{"compound": "amorphous HfO2 surface with an OH density of 6.7 nm⁻²", "system": "reaction [C6H13S]* + HfCl4 → Cl* + [C6H13S]HfCl3 at a full inhibitor layer of hexanethiol (bound by HexSH + OH* → C6H13S* + H2O; 4.2 per nm²), 1.19 nm² surface unit cell", "method": "r2SCAN+rVV10", "remark": "not checked against measurements; from a constrained structure, not a true saddle; one patch of a glass that a learned potential made; the top may be a constrained point on the way into the layer", "ΔE‡ relative to the separated reactants [eV]": 0.22}
{"compound": "amorphous Al2O3 surface with an OH density of 7.2 nm⁻²", "system": "reaction O-H* + MoF6 → O-MoF5* + HF at a full inhibitor layer of butylphosphonic acid (bound by BuPO3H2 + OH* → PC4H10O3* + H2O; 5.4 per nm²), 1.11 nm² surface unit cell", "method": "rev-vdW-DF2//r2SCAN+rVV10", "remark": "not checked against measurements; from a constrained structure, not a true saddle; one patch of a glass that a learned potential made; the reference layer relaxed to a lower form; the slab has a lower form", "ΔE‡ relative to the separated reactants [eV]": 5.12, "energy barrier with respect to the adsorbed state [eV]": 5.42, "change in transition-state energy due to the inhibitor (inhibited − uninhibited, most favorable site on each) [eV]": 5.97}
{"compound": "wurtzite-structure (B4) CoO(0001) with 5.7 bridging OH per nm², standing in for the native oxide of cobalt", "system": "reaction [C2H3O2]* + Hf(NMe2)4 → NMe2* + [C2H3O2]Hf(NMe2)3* (Hf(NMe2)4 = tetrakis(dimethylamido)hafnium) at a full inhibitor layer of acetic acid (bound by AcOH + OH* → C2H3O2* + H2O; 5.7 per nm²), less one molecule per cell,, 1.40 nm² surface unit cell", "method": "HSE06-D3(BJ)//r2SCAN+rVV10", "remark": "not checked against measurements; other bonds change too; the top may be a constrained point on the way into the layer", "ΔE‡ relative to the separated reactants [eV]": 1.59}
{"compound": "clean W(110) surface", "system": "reaction Hf(NEtMe)4 → C12H31HfN4* + H* (by C-H scission; Hf(NEtMe)4 = tetrakis(ethylmethylamido)hafnium) at a full inhibitor layer of ethanol (bound by EtOH → C2H5O* + ½ H2; 6.7 per nm²), 1.48 nm² surface unit cell", "method": "optB88-vdW//r2SCAN+rVV10", "remark": "not checked against measurements; an unconfirmed saddle; the inhibitors move aside, over an unknown barrier", "ΔE‡ relative to the separated reactants [eV]": 1.72, "energy barrier with respect to the adsorbed state [eV]": 2.72, "change in transition-state energy due to the inhibitor (inhibited − uninhibited, most favorable site on each) [eV]": 4.44}
{"compound": "hydroxylated m-ZrO2(-111) slab carrying 4.5 bridging OH per nm²", "system": "reaction O-H* + Hf(NMe2)4 → O-Hf(NMe2)3* + HNMe2 (Hf(NMe2)4 = tetrakis(dimethylamido)hafnium) at a full inhibitor layer of butanethiol (bound by BuSH + OH* → C4H9S* + H2O; 3.0 per nm²), less one molecule per cell,, 1.33 nm² surface unit cell", "method": "ωB97M-V//r2SCAN+rVV10", "remark": "not checked against measurements; an unconfirmed saddle", "ΔE‡ relative to the separated reactants [eV]": -1.21, "energy barrier with respect to the adsorbed state [eV]": 0.59, "change in transition-state energy due to the inhibitor (inhibited − uninhibited, most favorable site on each) [eV]": 1.42}
{"compound": "NH2/NH-terminated amorphous Si3N4 (4.3 NH2/nm², 4.3 NH/nm²)", "system": "reaction N-H* + MoO2Cl2 → N-MoO2Cl* + HCl at a full inhibitor layer of acetic acid (bound by AcOH + NH2* → C2H3O2* + NH3; 4.3 per nm²), 1.16 nm² surface unit cell", "method": "optB88-vdW//r2SCAN+rVV10", "remark": "not checked against measurements; its edge-sharing tetrahedra may be unusually reactive; one patch of a glass that a learned potential made; the slab has a lower form", "ΔE‡ relative to the separated reactants [eV]": 0.46, "energy barrier with respect to the adsorbed state [eV]": 1.50, "reaction energy with the products still adsorbed, referenced to the separated reactants [eV]": -0.29, "reaction energy from the separated reactants to the separated products [eV]": 0.05}
{"compound": "amorphous SiOₓ with x = 1.75 (modelled as Si40O70)", "system": "reaction Si-Si + HF → Si-F + H-Si of one molecule with one Si-Si bond, at one 2.29 Å bond picked for a low transition state, with the attacked Si bonded to 3 O and 1 Si, and the leaving Si to 3 O and 1 Si at angles of 100°, 109° and 120° to the bond", "method": "rev-vdW-DF2 on r2SCAN+rVV10 geometries", "remark": "barely checked against measurements; the glass is a bond-switching model; other bonds change too; probably about 0.2 eV too low, to judge by coupled cluster on molecules", "energy of the transition state with respect to the separated reactants (free molecule and glass) [eV]": 1.26, "ΔE‡ relative to the molecule's lowest minimum beside the bond [eV]": 0.99}
{"compound": "amorphous SiO2 surface with an OH density of 4.1 nm⁻²", "system": "reaction O-H* + Ru(tmm)(CO)3 → O-Ru(CO)3(tmm·H)* (Ru(tmm)(CO)3 = tricarbonyl(trimethylenemethane)ruthenium) at a full inhibitor layer of pivalic acid (bound by tBuCOOH + OH* → C5H9O2* + H2O; 2.8 per nm²), less one molecule per cell,, 1.45 nm² surface unit cell", "method": "ωB97M-V//r2SCAN+rVV10", "remark": "not checked against measurements; an unconfirmed saddle; one patch of a glass that a learned potential made; the slab has a lower form", "ΔE‡ relative to the separated reactants [eV]": 0.85, "energy barrier with respect to the adsorbed state [eV]": 1.61, "change in transition-state energy due to the inhibitor (inhibited − uninhibited, most favorable site on each) [eV]": 0.72}
{"compound": "clean Mo(110) surface", "system": "reaction Hf(NMe2)4 → Hf(NMe2)3* + NMe2* (Hf(NMe2)4 = tetrakis(dimethylamido)hafnium) at a full inhibitor layer of aniline (bound by aniline → C6H6N* + ½ H2; 2.6 per nm²), 1.54 nm² surface unit cell", "method": "optB88-vdW//r2SCAN+rVV10", "remark": "not checked against measurements; from a constrained structure, not a true saddle", "ΔE‡ relative to the separated reactants [eV]": 2.23, "energy barrier with respect to the adsorbed state [eV]": 3.26, "change in transition-state energy due to the inhibitor (inhibited − uninhibited, most favorable site on each) [eV]": 4.99}
{"compound": "clean Cu(111) surface", "system": "reaction HfCp(NMe2)3 → Hf(C5H5)(NMe2)2* + NMe2* (HfCp(NMe2)3 = (cyclopentadienyl)tris(dimethylamido)hafnium) at a full inhibitor layer of benzotriazole (bound by benzotriazole → C6H4N3* + ½ H2; 4.7 per nm²), less one molecule per cell,, 1.48 nm² surface unit cell", "method": "r2SCAN+rVV10", "remark": "not checked against measurements; a surface atom is drawn up, over an unknown barrier; from a constrained structure, not a true saddle; the inhibitors move aside, over an unknown barrier", "ΔE‡ relative to the separated reactants [eV]": 2.39, "energy barrier with respect to the adsorbed state [eV]": 3.22, "change in transition-state energy due to the inhibitor (inhibited − uninhibited, most favorable site on each) [eV]": 3.16}
{"compound": "clean Ru(0001) surface", "system": "reaction [C2H3O2]* + TiCl4 → Cl* + [C2H3O2]TiCl3* at a full inhibitor layer of acetic acid (bound by AcOH → C2H3O2* + ½ H2; 7.6 per nm²), less one molecule per cell,, 1.57 nm² surface unit cell", "method": "optB88-vdW//r2SCAN+rVV10", "remark": "not checked against measurements; from a constrained structure, not a true saddle", "ΔE‡ relative to the separated reactants [eV]": -0.31, "energy barrier with respect to the adsorbed state [eV]": 0.43}
{"compound": "FSG (SiOF) with 7 at.% F (modeled as Si36F8O68)", "system": "reaction Si-F + H2 → Si-H + HF of one molecule with one Si-F bond, single 1.58 Å bond chosen as typical, d(Si–F) = 1.58 Å and d(Si–O) = 1.60, 1.61, 1.61 Å at the attacked Si, leaving F coordinated to 1 Si", "method": "r2SCAN on r2SCAN+rVV10 geometries", "remark": "barely checked against measurements; the glass is a bond-switching model; probably about 0.2 eV too low, to judge by coupled cluster on molecules", "energy of the transition state with respect to the separated reactants (free molecule and glass) [eV]": 2.67, "ΔE‡ relative to the molecule's lowest minimum beside the bond [eV]": 2.69}
{"compound": "amorphous Ta2O5 surface with an OH density of 4.7 nm⁻²", "system": "reaction MoCl5 → MoCl4* + Cl* at a full inhibitor layer of butylphosphonic acid (bound by BuPO3H2 + OH* → PC4H10O3* + H2O; 4.7 per nm²), 1.27 nm² surface unit cell", "method": "optB88-vdW//r2SCAN+rVV10", "remark": "not checked against measurements; from a constrained structure, not a true saddle; one patch of a glass that a learned potential made; the slab has a lower form", "ΔE‡ relative to the separated reactants [eV]": 4.74, "energy barrier with respect to the adsorbed state [eV]": 5.55}
{"compound": "bare TiN(100)", "system": "reaction [C4H9S]* + Mo(PhEt)2 → [C4H9S]Mo(PhEt)* + PhEt (Mo(PhEt)2 = bis(ethylbenzene)molybdenum) at a full inhibitor layer of butanethiol (bound by BuSH → C4H9S* + ½ H2; 5.6 per nm²), 1.78 nm² cell", "method": "r2SCAN+rVV10", "remark": "not checked against measurements; a structure isn't fully relaxed; from a constrained structure, not a true saddle; its electronic state is in doubt; the reference layer relaxed to a lower form", "ΔE‡ relative to the separated reactants [eV]": 5.43}
{"compound": "amorphous Si4O5N2", "system": "reaction Si-O + NH3 → Si-NH2 + H-O of one molecule with one Si-O bond, lowest found in a search over such bonds", "method": "r2SCAN on r2SCAN+rVV10 geometries", "remark": "barely checked against measurements; a learned potential made the glass; probably about 0.2 eV too low, to judge by coupled cluster on molecules", "energy of the transition state with respect to the separated reactants (free molecule and glass) [eV]": 0.50}
{"compound": "La2Si2O7 glass", "system": "reaction Si-O + H2O → Si-OH + H-O of one molecule with one Si-O bond, for cleavage of one typical Si–O bond of length 1.6 Å, Si center bound to 4 O, departing O bound to 1 Si and 2 La, angles at O of 124° and 134° to the bond", "method": "rev-vdW-DF2 on r2SCAN+rVV10 geometries", "remark": "barely checked against measurements; a learned potential made the glass; other bonds change too; probably about 0.2 eV too low, to judge by coupled cluster on molecules; the search is unsure in glasses with a metal; the highest of 3 saddles; a higher saddle may lie on the way", "energy of the transition state with respect to the separated reactants (free molecule and glass) [eV]": 0.97}
{"compound": "amorphous Si36N22C28H54 (SiCN:H, [H] = 39 at.%)", "system": "reaction Si-H + H2 → Si-H + H2 of one molecule with one Si-H bond, for a representative 1.48 Å bond between the Si under attack (bound to 1 H, 1 N, 2 C) and the leaving-group H (bound to 1 Si)", "method": "r2SCAN on r2SCAN+rVV10 geometries", "remark": "barely checked against measurements; the glass is a bond-switching model; other bonds change too; probably about 0.2 eV too low, to judge by coupled cluster on molecules", "energy of the transition state with respect to the separated reactants (free molecule and glass) [eV]": 2.61, "ΔE‡ relative to the molecule's lowest minimum beside the bond [eV]": 2.66}
{"compound": "borophosphosilicate glass (Si28B6P4O75, B:P:Si = 3:2:14)", "system": "reaction P=O + H2O → P(OH)-OH of one molecule with one P=O bond, selected typical bond: 1.45 Å, bonds from target P to O: 1.45, 1.56, 1.57 and 1.61 Å, coordination of the double-bond O: 1 P", "method": "r2SCAN on r2SCAN+rVV10 geometries", "remark": "barely checked against measurements; the glass is a bond-switching model; probably about 0.2 eV too low, to judge by coupled cluster on molecules", "energy of the transition state with respect to the separated reactants (free molecule and glass) [eV]": 1.01, "ΔE‡ relative to the molecule's lowest minimum beside the bond [eV]": 1.52}
{"compound": "amorphous TiO2 surface with an OH density of 4.1 nm⁻²", "system": "reaction Ru(tmm)(CO)3 → Ru(tmm)(CO)2* + CO (Ru(tmm)(CO)3 = tricarbonyl(trimethylenemethane)ruthenium) at a full inhibitor layer of butanethiol (bound by BuSH + OH* → C4H9S* + H2O; 2.7 per nm²), less one molecule per cell,, 1.46 nm² surface unit cell", "method": "rev-vdW-DF2//r2SCAN+rVV10", "remark": "not checked against measurements; from a constrained structure, not a true saddle; one patch of a glass that a learned potential made", "ΔE‡ relative to the separated reactants [eV]": 1.28, "energy barrier with respect to the adsorbed state [eV]": 1.81, "change in transition-state energy due to the inhibitor (inhibited − uninhibited, most favorable site on each) [eV]": 0.22}